Relaxed structures from a DFT study of these cases:
- an N vacancy with added H near the interface of Si3N4 on the polar faces of GaN
- an N vacancy near the interface of Si3N4 on the polar faces of GaN

They can include metastable forms and reference structures, such as a clean host or a free molecule. Learned potentials proposed many of the starting structures, and made any amorphous part.

A periodic cell (Ga75H22N145Si50, charge -2), relaxed in r2SCAN:
292
Lattice="11.4786 0 0 -0.4415 11.4701 0 -0.2932 -0.2245 23.9293" pbc="T T T"
H 7.268 10.266 0.018
N 10.172 1.215 0.436
N 0.039 6.624 0.537
N 9.191 4.394 0.678
N 6.154 4.948 0.738
N 1.7 0.417 0.823
N 7.008 1.941 0.772
N 3.851 2.694 0.833
N 0.763 3.551 0.828
N 3.041 5.758 0.791
N 10.562 9.622 0.785
N 4.312 11.056 0.795
N 8.314 7.345 0.919
N 5.275 8.055 0.873
N 2.206 8.851 0.863
N 7.431 10.38 1.005
Ga 8.742 2.487 1.263
Ga 9.246 10.952 1.325
Ga 0.418 1.66 1.364
Ga 5.709 3.147 1.41
Ga 10.959 4.867 1.425
Ga 4.745 6.229 1.37
Ga 1.8 7.021 1.369
Ga 10.139 7.834 1.366
Ga 0.867 10.17 1.408
Ga 6.545 0.253 1.456
Ga 3.384 0.878 1.469
Ga 2.593 4.078 1.453
Ga 7.851 5.556 1.464
Ga 6.993 8.588 1.579
Ga 3.964 9.296 1.578
N 0.365 1.73 3.33
N 8.805 2.503 3.268
N 10.977 4.834 3.338
N 4.811 6.224 3.281
N 1.707 7.088 3.34
N 10.118 7.844 3.317
N 9.241 10.936 3.289
N 6.544 0.185 3.395
N 3.487 0.92 3.407
N 5.667 3.221 3.356
N 2.569 3.969 3.378
N 7.883 5.547 3.374
N 0.841 10.116 3.368
N 7.019 8.602 3.454
N 3.984 9.3 3.493
Ga 1.694 0.443 4.004
Ga 10.099 1.232 3.996
Ga 7.021 1.977 3.975
Ga 3.908 2.717 4.025
Ga 0.808 3.502 3.997
Ga 9.214 4.276 3.989
Ga 6.1 5.005 4.003
Ga 3.034 5.783 3.958
Ga -0.032 6.611 4.028
Ga 8.347 7.346 4.047
Ga 10.551 9.645 3.984
Ga 7.467 10.41 4.01
Ga 2.172 8.859 4.059
Ga 4.364 11.12 4.088
Ga 5.313 7.91 4.301
N 7.019 2.007 5.936
N 0.786 3.512 5.95
N 9.216 4.31 5.936
N 6.123 4.99 5.943
N 2.936 5.743 5.897
N 10.541 9.671 5.939
N 7.504 10.507 5.938
N 1.68 0.484 5.972
N 10.102 1.256 5.956
N 3.893 2.762 5.974
N -0.064 6.624 5.971
N 8.289 7.406 5.976
N 2.164 8.942 5.984
N 4.335 11.255 6.012
Ga 4.753 6.362 6.404
Ga 7.856 5.605 6.545
Ga 6.719 8.765 6.503
Ga 6.569 0.228 6.594
Ga 3.436 0.997 6.629
Ga 0.373 1.749 6.626
Ga 8.767 2.524 6.578
Ga 5.67 3.247 6.592
Ga 2.555 4.021 6.589
Ga 10.985 4.826 6.578
Ga 1.764 7.137 6.574
Ga 10.062 7.906 6.591
Ga 0.832 10.163 6.617
Ga 9.23 10.935 6.603
Ga 4.087 9.414 6.712
H 4.065 7.785 6.84
N 8.768 2.52 8.54
N 11.002 4.814 8.541
N 7.891 5.58 8.494
N 4.822 6.287 8.511
N 1.73 7.12 8.531
N 6.991 8.643 8.52
N 6.552 0.223 8.572
N 3.438 1.008 8.596
N 0.391 1.75 8.61
N 5.671 3.246 8.552
N 2.577 4.041 8.558
N 10.112 7.925 8.551
N 0.808 10.181 8.604
N 9.214 10.932 8.574
N 3.874 9.444 8.69
Ga 9.211 4.327 9.111
Ga 6.132 5.042 9.128
Ga -0.039 6.629 9.116
Ga 8.322 7.383 9.087
Ga 5.22 8.099 9.106
Ga 10.087 1.246 9.189
Ga 7.003 1.999 9.183
Ga 3.899 2.785 9.214
Ga 0.839 3.54 9.233
Ga 3.049 5.834 9.152
Ga 2.13 8.893 9.223
Ga 7.435 10.4 9.163
Ga 4.322 11.204 9.209
Ga 1.71 0.466 9.29
Ga 10.541 9.698 9.267
N 9.206 4.354 11.047
N -0.053 6.654 11.05
N 8.352 7.39 11.027
N 10.071 1.259 11.138
N 6.154 5 11.102
N 3.012 5.821 11.128
N 5.248 8.058 11.077
N 7.003 1.976 11.165
N 3.903 2.784 11.185
N 0.832 3.547 11.242
N 2.135 8.851 11.197
N 7.435 10.407 11.153
N 4.282 11.14 11.153
N 1.731 0.455 11.301
N 10.559 9.761 11.322
Ga 10.965 4.889 11.635
Ga 6.494 0.168 11.717
Ga 8.781 2.581 11.69
Ga 7.878 5.639 11.696
Ga 4.805 6.266 11.684
Ga 10.094 7.912 11.716
Ga 7 8.596 11.683
Ga 3.934 9.301 11.712
Ga 5.684 3.244 11.766
Ga 1.682 7.065 11.802
Ga 9.13 11.01 11.845
Ga 3.508 1 11.868
Ga 0.352 1.736 11.855
Ga 2.607 4.083 11.908
Ga 0.928 10.12 12.01
H 0.193 1.549 13.394
N 6.104 -0.036 13.546
H 3.901 1.188 13.487
N 8.949 2.957 13.55
N 10.796 5.207 13.579
N 8.086 5.782 13.626
N 5.01 6.105 13.595
N 10.002 7.826 13.625
N 6.986 8.286 13.588
N 1.407 7.126 13.738
N 4.059 8.678 13.743
N 2.952 4.272 13.796
N 9.017 0.004 13.941
N 5.582 3.148 13.859
H -0.009 4.542 13.987
N 1.573 9.816 13.971
H 6.552 3.385 14.097
Si 9.153 4.579 14.071
Si 8.403 7.424 14.136
H 4.267 9.621 14.107
Si 5.496 7.613 14.18
Si 4.561 4.649 14.342
Si -0.214 6.841 14.254
H 0.44 2.661 14.435
Si 5.539 1.308 14.524
Si 2.391 8.335 14.473
H 9.317 10.973 14.477
Si 6.952 11.18 14.622
Si 8.815 1.717 14.705
N 0.55 3.392 15.146
N 7.228 1.377 15.262
Si 2.175 3.896 15.257
Si 0.892 10.588 15.259
N 1.51 0.797 15.506
N 9.206 4.332 15.741
N 10.667 10.632 15.685
N 3.36 2.721 15.842
N 4.639 0.431 15.9
N 10.084 1.831 15.909
N 5.694 7.64 15.899
N 8.472 7.856 15.851
N 6.589 10.168 15.928
N -0.384 6.785 16.01
N 4.708 4.817 16.081
Si 10.611 3.454 16.16
N 2.803 8.031 16.171
Si -0.115 0.797 16.278
Si 3.013 1.159 16.277
H 9.056 5.122 16.352
N 1.954 5.242 16.395
Si 7.038 8.58 16.434
Si 9.807 7.578 16.892
Si 4.376 7.913 16.895
N 1.29 10.023 16.905
Si 5.265 10.85 16.911
H 6.406 2.028 17.038
Si 4.536 3.322 16.967
Si 0.502 5.743 17.145
Si 3.45 5.376 17.197
Si -0.363 10.192 17.305
N 4.25 9.56 17.533
N 11.073 4.197 17.604
Si 2.512 9.151 17.601
N 5.69 2.336 17.704
H 6.815 6.035 17.826
N 2.589 1.334 17.925
N 10.306 8.905 17.941
N -0.149 0.309 18.005
N 9.4 6.425 18.082
N 4.068 6.68 18.096
N 7.089 8.752 18.149
N 6.854 0.104 18.169
N 3.498 3.981 18.191
H 2.049 0.592 18.342
H 8.743 2.122 18.65
N 0.608 6.733 18.584
Si 7.929 5.977 18.785
Si 2.675 2.711 18.934
Si 7.371 10.345 18.878
Si 10.062 3.871 19.04
Si 5.909 1.256 19.142
N 9.642 2.191 19.119
N 8.355 4.409 19.315
N 2.11 8.83 19.335
Si 10.363 0.672 19.425
Si 10.57 6.496 19.368
N 8.979 10.658 19.503
Si 10.11 9.28 19.646
Si 6.507 8.109 19.717
Si 4.282 6.256 19.819
N 4.977 -0.086 19.946
Si 1.608 7.248 19.942
N 1.3 3.008 19.959
N 3.819 2.274 20.114
N 10.929 4.959 20.064
N 5.432 4.879 20.15
N 7.503 6.842 20.239
N 2.569 5.84 20.265
N 9.902 7.753 20.313
N 4.899 7.903 20.269
N 6.641 9.738 20.315
N 6.405 2.454 20.351
Si 7.123 4.016 20.425
N 2.145 0.299 20.507
Si 1.122 4.633 20.611
N -0.026 9.873 20.596
Si 1.721 10.043 20.586
Si 4.901 3.347 20.747
Si 3.78 0.715 20.801
Si 4.782 9.72 20.805
N 10.992 0.917 21.133
Si 1.133 1.579 21.055
H -0.384 10.689 21.11
Si 8.7 7.351 21.47
H 0.168 8.211 21.518
N 0.708 7.347 21.554
N 3.139 9.855 21.675
Si 7.261 10.08 21.919
N 8.365 0.269 22.148
N 7.379 4.276 22.154
N 0.77 4.81 22.312
N 8.21 8.731 22.304
N 4.527 3.61 22.401
N 9.553 6.007 22.352
N 5.529 10.127 22.399
N 4.083 0.91 22.475
Si 9.807 1.24 22.515
N 1.684 2.286 22.53
N 10.128 3.015 22.509
H 5.511 6.084 22.542
H 7.577 0.793 22.553
Si -0.156 6.222 22.66
Si 8.978 4.376 22.838
Si 5.804 4.691 22.936
Si 0.385 3.334 23.044
Si 4.053 10.798 22.98
Si 3.439 2.381 23.05
H 10.21 9.384 23.694
H 7.965 7.275 23.84
H 5.007 7.931 23.787
H 2.004 8.645 23.774

A periodic cell (Ga75H22N145Si50, charge +2), relaxed in r2SCAN:
292
Lattice="11.4786 0 0 -0.4415 11.4701 0 -0.2932 -0.2245 23.9293" pbc="T T T"
H 7.21 10.297 0.032
N 10.148 1.229 0.44
N 0.02 6.625 0.535
N 9.176 4.4 0.682
N 1.679 0.431 0.847
N 6.983 1.969 0.811
N 3.836 2.707 0.831
N 0.746 3.557 0.824
N 6.125 4.981 0.76
N 2.164 8.861 0.824
N 10.53 9.633 0.774
N 4.297 11.087 0.787
N 3.042 5.769 0.924
N 8.294 7.356 0.93
N 5.258 8.076 0.908
N 7.403 10.402 1.02
Ga 8.735 2.495 1.231
Ga 0.386 1.673 1.34
Ga 1.757 7.038 1.331
Ga 10.129 7.837 1.325
Ga 9.223 10.973 1.294
Ga 6.518 0.278 1.438
Ga 3.367 0.9 1.439
Ga 5.68 3.175 1.395
Ga 2.559 4.05 1.431
Ga 10.942 4.872 1.4
Ga 7.843 5.555 1.443
Ga 4.753 6.25 1.371
Ga 0.829 10.183 1.368
Ga 3.908 9.342 1.479
Ga 6.999 8.615 1.552
N 0.338 1.725 3.325
N 8.786 2.5 3.264
N 10.959 4.829 3.328
N 1.662 7.101 3.325
N 10.094 7.848 3.301
N 9.208 10.927 3.289
N 6.525 0.201 3.405
N 3.469 0.94 3.402
N 5.642 3.272 3.373
N 2.542 3.964 3.374
N 7.866 5.551 3.374
N 4.786 6.303 3.401
N 3.908 9.353 3.438
N 0.809 10.119 3.355
N 6.985 8.606 3.491
Ga 7.004 2.007 3.948
Ga 2.96 5.778 3.854
Ga 5.217 8.059 3.949
Ga 1.671 0.449 3.969
Ga 10.076 1.23 3.976
Ga 3.889 2.731 4.009
Ga 0.776 3.489 3.974
Ga 9.207 4.258 3.959
Ga 6.104 5.03 4.012
Ga -0.072 6.596 3.997
Ga 8.359 7.324 3.998
Ga 2.099 8.854 3.999
Ga 10.522 9.646 3.959
Ga 7.451 10.443 3.988
Ga 4.342 11.167 4.042
N 2.834 5.711 5.837
N 10.071 1.212 5.944
N 6.985 2.018 5.929
N 0.762 3.471 5.934
N 9.224 4.263 5.915
N 8.365 7.342 5.95
N 10.527 9.646 5.927
N 7.441 10.428 5.95
N 1.688 0.452 5.953
N 3.897 2.751 5.967
N 6.123 5.104 5.965
N -0.065 6.575 5.951
N 2.134 8.86 5.957
N 4.353 11.149 5.993
H 3.815 5.661 6.096
Ga 6.559 0.241 6.613
Ga 3.434 0.982 6.624
Ga 0.352 1.708 6.624
Ga 8.755 2.49 6.586
Ga 5.654 3.286 6.605
Ga 2.497 3.927 6.606
Ga 10.979 4.777 6.59
Ga 7.948 5.531 6.567
Ga 1.688 7.089 6.606
Ga 10.138 7.88 6.611
Ga 7.157 8.681 6.619
Ga 0.788 10.165 6.627
Ga 9.229 10.921 6.617
Ga 5.31 6.716 6.671
Ga 3.773 9.48 6.679
N 8.764 2.505 8.533
N 5.668 3.263 8.541
N 2.583 4.029 8.541
N 11.002 4.795 8.534
N 7.897 5.576 8.493
N 4.836 6.357 8.501
N 1.732 7.098 8.525
N 10.124 7.912 8.549
N 7.008 8.644 8.525
N 6.553 0.212 8.561
N 3.451 0.978 8.569
N 0.394 1.732 8.591
N 3.902 9.373 8.559
N 0.825 10.15 8.587
N 9.223 10.915 8.568
Ga 9.22 4.302 9.14
Ga -0.044 6.598 9.15
Ga 8.361 7.352 9.143
Ga 10.092 1.238 9.208
Ga 7 2.003 9.199
Ga 3.902 2.763 9.228
Ga 6.149 5.028 9.167
Ga 3.035 5.813 9.169
Ga 5.246 8.129 9.207
Ga 7.458 10.436 9.216
Ga 4.329 11.179 9.204
Ga 1.709 0.45 9.293
Ga 0.837 3.519 9.256
Ga 2.126 8.862 9.252
Ga 10.553 9.689 9.307
N 8.353 7.389 11.04
N 10.069 1.25 11.137
N 9.207 4.351 11.052
N 6.148 5.001 11.102
N 3.028 5.811 11.111
N -0.046 6.64 11.057
N 5.256 8.07 11.103
N 4.284 11.105 11.12
N 6.999 1.976 11.153
N 3.904 2.764 11.168
N 0.838 3.535 11.237
N 2.16 8.84 11.186
N 7.437 10.409 11.163
N 1.72 0.43 11.257
N 10.561 9.751 11.321
Ga 6.483 0.175 11.733
Ga 8.782 2.574 11.708
Ga 10.97 4.874 11.668
Ga 7.881 5.632 11.73
Ga 4.806 6.261 11.72
Ga 10.107 7.904 11.746
Ga 7.016 8.604 11.729
Ga 5.672 3.227 11.789
Ga 1.691 7.051 11.822
Ga 3.937 9.304 11.793
Ga 3.484 0.975 11.879
Ga 0.359 1.716 11.859
Ga 2.616 4.062 11.927
Ga 9.137 11.013 11.899
Ga 0.937 10.11 12.031
H 3.705 1.11 13.445
H 0.223 1.512 13.391
N 6.112 0.008 13.555
N 8.954 2.953 13.552
N 10.803 5.2 13.589
N 8.091 5.779 13.635
N 5.022 6.107 13.603
N 10.009 7.821 13.634
N 6.995 8.285 13.601
N 1.414 7.123 13.735
N 2.963 4.281 13.793
N 4.069 8.69 13.752
N 9.04 -0.012 13.931
N 5.592 3.136 13.865
H -0.008 4.533 14.014
N 1.571 9.811 13.956
H 6.564 3.389 14.086
Si 9.158 4.574 14.091
Si 8.413 7.422 14.161
Si 5.506 7.612 14.206
H 4.269 9.619 14.156
Si -0.206 6.835 14.273
Si 4.567 4.651 14.363
H 0.459 2.654 14.457
Si 2.39 8.332 14.49
H 9.338 10.964 14.49
Si 5.627 1.335 14.602
Si 6.973 11.168 14.625
Si 8.852 1.716 14.716
N 0.56 3.402 15.146
N 7.278 1.37 15.289
Si 2.184 3.905 15.266
Si 0.899 10.595 15.254
N 1.528 0.802 15.502
N 10.674 10.64 15.676
N 3.38 2.736 15.841
N 9.213 4.324 15.753
N 4.669 0.457 15.904
N 10.112 1.834 15.908
N 5.702 7.644 15.911
N 8.478 7.856 15.861
N 6.597 10.167 15.929
N -0.377 6.785 16.017
N 4.72 4.829 16.09
Si 10.626 3.457 16.177
N 2.812 8.036 16.171
Si -0.093 0.798 16.286
Si 3.028 1.174 16.276
H 9.046 5.107 16.372
N 1.962 5.252 16.395
Si 7.047 8.582 16.45
Si 9.814 7.578 16.904
Si 4.382 7.921 16.907
N 1.293 10.02 16.892
Si 5.279 10.857 16.924
Si 4.547 3.336 16.984
H 6.44 2.063 17.08
Si 3.454 5.388 17.205
Si 0.51 5.745 17.157
Si -0.36 10.188 17.298
N 4.253 9.572 17.532
N 11.085 4.203 17.618
Si 2.515 9.164 17.605
N 5.703 2.355 17.727
H 6.813 6.037 17.839
N 2.6 1.345 17.924
N 10.31 8.907 17.944
N -0.138 0.306 18.004
N 9.402 6.425 18.09
N 4.069 6.691 18.105
N 6.86 0.11 18.178
N 3.502 3.994 18.199
N 7.09 8.758 18.16
H 2.053 0.602 18.333
N 0.61 6.739 18.593
H 8.745 2.131 18.652
Si 7.93 5.982 18.795
Si 2.674 2.722 18.933
Si 7.377 10.351 18.888
N 9.646 2.196 19.12
Si 10.067 3.877 19.053
Si 5.921 1.263 19.155
N 8.358 4.417 19.338
N 2.112 8.843 19.339
Si 10.364 0.674 19.413
Si 10.569 6.503 19.375
N 8.984 10.661 19.508
Si 10.115 9.287 19.647
Si 6.504 8.114 19.721
Si 4.279 6.268 19.828
Si 1.611 7.26 19.941
N 4.984 -0.079 19.961
N 1.3 3.017 19.964
N 3.81 2.291 20.126
N 10.931 4.969 20.082
N 5.431 4.894 20.177
N 2.569 5.851 20.277
N 7.499 6.849 20.251
N 9.9 7.762 20.323
N 4.896 7.914 20.279
N 6.643 9.742 20.326
N 6.402 2.462 20.377
Si 7.115 4.028 20.431
N 2.146 0.307 20.509
Si 1.131 4.645 20.607
N -0.025 9.877 20.608
Si 1.718 10.053 20.586
Si 3.778 0.73 20.793
Si 4.896 3.357 20.754
Si 4.783 9.72 20.807
Si 1.132 1.587 21.047
N 10.989 0.928 21.134
H -0.386 10.69 21.123
Si 8.691 7.364 21.47
H 0.168 8.228 21.525
N 0.707 7.362 21.567
N 3.137 9.861 21.687
Si 7.262 10.079 21.922
N 8.361 0.273 22.145
N 7.359 4.295 22.176
N 0.778 4.822 22.324
N 8.202 8.729 22.341
H 7.55 0.827 22.444
N 4.513 3.631 22.416
N 9.542 6.017 22.365
N 5.532 10.129 22.42
N 4.078 0.927 22.476
Si 9.799 1.251 22.477
N 1.671 2.288 22.538
N 10.112 3.026 22.516
H 5.485 6.124 22.573
Si -0.168 6.228 22.629
Si 8.964 4.39 22.826
Si 5.784 4.72 22.925
Si 3.425 2.395 23.032
Si 0.372 3.341 23.026
Si 4.049 10.815 22.952
H 1.939 8.649 23.73
H 10.164 9.391 23.681
H 7.944 7.303 23.847
H 5.013 7.922 23.817

A periodic cell (Ga75H22N145Si50), relaxed in r2SCAN:
292
Lattice="11.4786 0 0 -0.4415 11.4701 0 -0.2932 -0.2245 23.9293" pbc="T T T"
H 7.267 10.163 0.062
N 10.151 1.208 0.45
N 0.015 6.618 0.549
N 9.173 4.39 0.686
N 6.132 4.948 0.748
N 1.679 0.411 0.844
N 6.995 1.932 0.788
N 3.833 2.692 0.836
N 0.746 3.545 0.835
N 3.023 5.752 0.822
N 10.537 9.616 0.798
N 4.295 11.057 0.798
N 5.255 8.05 0.907
N 2.176 8.844 0.861
N 8.277 7.356 0.96
N 7.409 10.347 1.046
Ga 8.733 2.481 1.252
Ga 9.222 10.946 1.327
Ga 6.531 0.239 1.441
Ga 0.395 1.658 1.359
Ga 5.691 3.139 1.394
Ga 2.57 4.064 1.449
Ga 10.941 4.86 1.419
Ga 4.729 6.22 1.365
Ga 1.773 7.014 1.36
Ga 10.115 7.825 1.362
Ga 0.842 10.163 1.402
Ga 3.368 0.879 1.455
Ga 7.835 5.549 1.456
Ga 3.93 9.302 1.548
Ga 6.95 8.574 1.656
N 0.35 1.722 3.336
N 8.794 2.495 3.271
N 10.962 4.824 3.34
N 4.785 6.211 3.299
N 1.683 7.08 3.348
N 10.085 7.84 3.33
N 9.214 10.92 3.307
N 6.536 0.175 3.401
N 3.472 0.919 3.403
N 5.653 3.215 3.351
N 2.551 3.963 3.386
N 7.871 5.542 3.379
N 0.819 10.105 3.379
N 3.941 9.306 3.48
N 6.93 8.575 3.567
Ga 1.68 0.439 3.991
Ga 10.087 1.227 3.991
Ga 7.013 1.974 3.958
Ga 3.897 2.715 4.012
Ga 0.791 3.493 3.994
Ga 9.205 4.263 3.982
Ga 6.097 4.985 3.987
Ga 2.999 5.765 3.951
Ga -0.061 6.596 4.016
Ga 8.326 7.327 4.04
Ga 2.136 8.845 4.031
Ga 10.53 9.638 3.984
Ga 7.448 10.408 4.02
Ga 4.35 11.133 4.055
Ga 5.16 7.887 4.232
N 7.015 2.004 5.93
N 9.214 4.303 5.934
N 6.123 5.01 5.929
N 2.978 5.783 5.913
N 10.548 9.658 5.949
N 1.688 0.468 5.968
N 10.111 1.261 5.956
N 3.897 2.766 5.964
N 0.804 3.52 5.951
N -0.07 6.604 5.965
N 8.308 7.385 5.989
N 2.182 8.889 5.99
N 7.524 10.502 5.964
N 4.341 11.244 5.995
Ga 4.79 6.396 6.372
Ga 6.575 0.24 6.607
Ga 3.434 1.016 6.624
Ga 0.388 1.754 6.629
Ga 8.766 2.517 6.584
Ga 5.669 3.256 6.582
Ga 2.573 4.035 6.593
Ga 10.982 4.803 6.589
Ga 7.862 5.567 6.561
Ga 1.727 7.089 6.588
Ga 10.11 7.892 6.616
H 5.502 9.071 6.55
Ga 0.823 10.164 6.634
Ga 9.271 10.963 6.622
Ga 7.129 8.767 6.671
Ga 3.871 9.52 6.684
N 4.805 6.356 8.419
N 8.766 2.513 8.539
N 5.668 3.261 8.535
N 10.998 4.807 8.543
N 7.888 5.584 8.497
N 1.723 7.109 8.529
N 6.557 0.214 8.57
N 3.45 0.991 8.581
N 0.401 1.749 8.604
N 2.587 4.043 8.552
N 10.124 7.922 8.563
N 7.043 8.653 8.581
N 3.885 9.39 8.591
N 0.825 10.168 8.603
N 9.234 10.934 8.583
Ga 9.209 4.317 9.127
Ga 6.115 5.063 9.106
Ga -0.04 6.612 9.141
Ga 8.361 7.355 9.145
Ga 5.249 8.105 9.126
Ga 10.099 1.254 9.206
Ga 6.997 2.009 9.188
Ga 3.903 2.777 9.216
Ga 0.846 3.539 9.243
Ga 3.048 5.835 9.151
Ga 2.128 8.87 9.24
Ga 7.465 10.44 9.222
Ga 4.328 11.181 9.2
Ga 1.715 0.463 9.294
Ga 10.555 9.698 9.3
N 10.071 1.258 11.145
N 9.202 4.353 11.052
N 6.14 5.01 11.074
N 3.021 5.82 11.114
N -0.05 6.647 11.06
N 8.358 7.387 11.053
N 5.254 8.062 11.066
N 4.284 11.114 11.126
N 6.997 1.98 11.156
N 3.901 2.773 11.17
N 0.835 3.545 11.24
N 2.15 8.845 11.19
N 7.44 10.415 11.178
N 1.726 0.443 11.277
N 10.562 9.757 11.331
Ga 6.484 0.177 11.727
Ga 8.779 2.578 11.701
Ga 10.964 4.881 11.655
Ga 7.87 5.632 11.713
Ga 4.804 6.267 11.698
Ga 10.104 7.909 11.744
Ga 7.006 8.599 11.705
Ga 5.673 3.243 11.763
Ga 1.687 7.057 11.813
Ga 3.94 9.295 11.751
Ga 3.496 0.986 11.873
Ga 0.36 1.73 11.858
Ga 2.612 4.075 11.913
Ga 9.138 11.017 11.889
Ga 0.937 10.117 12.024
H 0.215 1.53 13.394
H 3.781 1.14 13.455
N 6.103 -0.007 13.552
N 8.946 2.952 13.553
N 10.794 5.202 13.587
N 8.08 5.776 13.631
N 5.015 6.103 13.595
N 10.001 7.821 13.639
N 6.985 8.283 13.593
N 1.405 7.123 13.738
N 4.061 8.681 13.743
N 2.952 4.278 13.793
N 9.027 -0.006 13.941
N 5.582 3.14 13.858
H -0.016 4.534 14.003
N 1.568 9.812 13.965
H 6.553 3.387 14.086
Si 9.15 4.575 14.083
H 4.265 9.618 14.128
Si 8.401 7.419 14.151
Si 5.497 7.61 14.195
Si -0.214 6.835 14.27
H 0.445 2.654 14.45
Si 4.559 4.649 14.352
Si 2.386 8.332 14.482
H 9.323 10.967 14.494
Si 5.59 1.326 14.573
Si 6.958 11.172 14.625
Si 8.832 1.715 14.715
N 0.55 3.396 15.147
N 7.251 1.372 15.281
Si 2.174 3.901 15.261
Si 0.889 10.588 15.259
N 1.512 0.795 15.508
N 9.204 4.325 15.749
N 10.663 10.633 15.684
N 3.364 2.727 15.84
N 4.65 0.445 15.902
N 10.095 1.83 15.912
N 5.691 7.64 15.906
N 8.466 7.851 15.86
N 6.587 10.165 15.93
N -0.387 6.781 16.019
N 4.706 4.821 16.085
Si 10.614 3.453 16.172
N 2.802 8.031 16.17
Si -0.11 0.794 16.288
Si 3.014 1.166 16.277
H 9.043 5.11 16.366
N 1.95 5.246 16.397
Si 7.036 8.579 16.446
Si 9.802 7.573 16.902
Si 4.372 7.914 16.903
N 1.283 10.014 16.9
Si 5.265 10.852 16.92
Si 4.534 3.327 16.977
H 6.418 2.046 17.067
Si 3.444 5.379 17.203
Si 0.498 5.741 17.157
Si -0.37 10.185 17.305
N 4.244 9.564 17.533
N 11.072 4.196 17.615
Si 2.506 9.153 17.606
N 5.687 2.343 17.719
H 6.805 6.034 17.837
N 2.587 1.338 17.925
N 10.298 8.902 17.947
N -0.151 0.303 18.009
N 9.392 6.421 18.091
N 4.061 6.683 18.103
N 6.847 0.104 18.177
N 3.491 3.984 18.196
N 7.08 8.753 18.159
H 2.041 0.596 18.337
N 0.599 6.732 18.595
H 8.736 2.121 18.655
Si 7.92 5.976 18.796
Si 2.667 2.713 18.937
Si 7.364 10.345 18.89
N 9.637 2.189 19.122
Si 10.055 3.87 19.05
Si 5.902 1.255 19.154
N 8.348 4.407 19.328
N 2.103 8.832 19.34
Si 10.355 0.669 19.424
Si 10.559 6.496 19.379
N 8.972 10.656 19.51
Si 6.497 8.108 19.725
Si 10.102 9.279 19.652
Si 4.272 6.257 19.828
Si 1.6 7.25 19.948
N 4.97 -0.09 19.957
N 1.294 3.009 19.967
N 3.81 2.274 20.119
N 10.92 4.959 20.078
N 5.422 4.88 20.166
N 2.56 5.841 20.275
N 7.491 6.841 20.251
N 9.888 7.754 20.326
N 4.888 7.904 20.277
N 6.635 9.735 20.327
N 6.395 2.452 20.366
Si 7.112 4.014 20.431
N 2.135 0.299 20.51
Si 1.116 4.634 20.616
N -0.035 9.869 20.604
Si 1.71 10.043 20.589
Si 3.769 0.715 20.803
Si 4.891 3.345 20.753
Si 4.772 9.714 20.812
N 10.981 0.917 21.139
Si 1.123 1.578 21.056
H -0.394 10.684 21.119
Si 8.683 7.351 21.481
H 0.157 8.213 21.527
N 0.695 7.347 21.567
N 3.126 9.851 21.684
Si 7.246 10.075 21.932
N 8.353 0.262 22.161
N 7.361 4.277 22.167
N 0.759 4.809 22.324
N 8.189 8.723 22.336
N 4.511 3.611 22.41
N 9.536 6.007 22.369
N 5.518 10.12 22.415
H 7.559 0.797 22.536
N 4.068 0.91 22.481
Si 9.794 1.236 22.506
N 1.667 2.28 22.539
N 10.11 3.011 22.523
H 5.49 6.095 22.561
Si -0.173 6.22 22.655
Si 8.961 4.375 22.839
Si 5.787 4.696 22.933
Si 3.421 2.381 23.046
Si 0.369 3.331 23.044
Si 4.038 10.795 22.973
H 10.181 9.377 23.706
H 5.029 7.93 23.822
H 1.964 8.635 23.769
H 7.907 7.329 23.885
